First-principles data

r2SCAN run on ZrRhIrIn [I-4m2] finished: lightness (L*) = 76, CIELAB a* = -1, CIE 1976 b* coordinate = 2, chroma in the CIE L*a*b* colour space = 2